DFT results

r²SCAN+rVV10 run on a-SiO2 slab with 4.1 surface OH per nm², bis(cyclopentadienyl)cobalt adsorbed on a full inhibitor layer of acetic acid (bound by AcOH + OH* → C2H3O2* + H2O; 3.4 per nm²), less one molecule per cell,, simulation cell cross-section 1.45 nm² (remark: not checked against measurements; one patch of a glass that a learned potential made; the slab has a lower form) finished: energy of molecular adsorption, with negative values meaning bound = -0.61 eV
r²SCAN+rVV10 run on clean tungsten (110) surface, (cyclopentadienyl)tris(dimethylamido)hafnium adsorbed on a full inhibitor layer of (dimethylamino)trimethylsilane (bound by SiMe3(NMe2) → SiC5H14N* + ½ H2; 2.0 per nm²), simulation cell cross-section 1.48 nm² (remark: not checked against measurements) finished: energy of molecular adsorption, with negative values meaning bound = -0.68 eV
optB88-vdW//r²SCAN+rVV10 run on clean ruthenium (0001) surface, (diisopropylamino)silane adsorbed, simulation cell cross-section 1.01 nm² (remark: not checked against measurements; a lower, reacted state exists) finished: energy of molecular adsorption, with negative values meaning bound = -0.94 eV